Computed values

Tl2O (R-3m) | DFT (r2SCAN) | electron band mass: 0.20 m_0
hexagonal Tl3AsO4 (#173) | DFT (r2SCAN) | electron band mass: 0.41 m_0
orthorhombic In2IBr (#59) | r²SCAN+rVV10 | electron band mass: 0.24 m_0
orthorhombic TlSn4SbO12 (#18) | DFT (r2SCAN) | electron band mass: 0.19 m_0
trigonal TlLaCd3Se5 (#156) | r²SCAN+rVV10 | electron band mass: 0.21 m_0
MnBr2 (Pnnm) | r²SCAN+U+rVV10 | electron band mass: 0.75 m_0
cubic Ag2O (#224) | DFT (r2SCAN) | electron band mass: 0.53 m_0 [lab value: electron mass 0.7 m_e]
rhombohedral WS2 (#160) | DFT (r2SCAN) | electron band mass: 0.52 m_0